When a substitutional niobium impurity at the silicon site in beta-trisilicon tetranitride [P6$_{3}$/m, no. 176] (charge -1, spin 1, about Cs symmetry, nucleus: N with 2 Si at 1.66 to 1.67 Å and 1 Nb at 2.02 Å, 2.02 Å from the atom with the most spin, mean of 2 alike) is calculated with HSE, the principal ¹⁴N hyperfine value (smallest in size) is 0.40 MHz, the principal ¹⁴N hyperfine value (middle in size) is -3.08 MHz, the principal ¹⁴N hyperfine value (largest in size) is -3.50 MHz and the core-polarization part of the isotropic ¹⁴N hyperfine coupling is -0.80 MHz.

When the vacancy-germanium pair (Va$_\text{Al}$–Ge$_\text{Al}$) in wurtzite aluminium nitride (charge 0, spin 1, about C1 symmetry, nucleus: N with 3 Al at 1.87 Å, 3.47 Å from the atom with the most spin) is calculated with HSE, the principal ¹⁴N hyperfine value (smallest in size) is -3.81 MHz, the principal ¹⁴N hyperfine value (middle in size) is -4.05 MHz, the principal ¹⁴N hyperfine value (largest in size) is 49.5 MHz and the core-polarization part of the isotropic ¹⁴N hyperfine coupling is -17.7 MHz.

We ran HSE on the hydrogen-sulfur pair (H$_\text{i}$–S$_\text{N}$) in boron nitride (BN) [F$\bar{4}$3m, no. 216] (charge +1, spin 1/2, about Cs symmetry, nucleus: N with 1 H at 1.03 Å and 3 B at 1.53 to 1.54 Å, 2.37 Å from the atom with the most spin) (remark: this charge is never the stable one) and found that its principal ¹⁴N hyperfine value (smallest in size) is 41.6 MHz, its principal ¹⁴N hyperfine value (middle in size) is 41.6 MHz, its principal ¹⁴N hyperfine value (largest in size) is 74.1 MHz and its core-polarization part of the isotropic ¹⁴N hyperfine coupling is -10.3 MHz.

We ran HSE on the fluorine-lithium pair (F$_\text{i}$–Li$_\text{Ga}$) in hexagonal gallium mononitride (charge -2, spin 1/2, about Cs symmetry, nucleus: N with 3 Ga at 1.88 to 1.93 Å, with the most spin) and found that its principal ¹⁴N hyperfine value (smallest in size) is -3.86 MHz, its principal ¹⁴N hyperfine value (middle in size) is -4.05 MHz, its principal ¹⁴N hyperfine value (largest in size) is 113 MHz and its core-polarization part of the isotropic ¹⁴N hyperfine coupling is -39.7 MHz.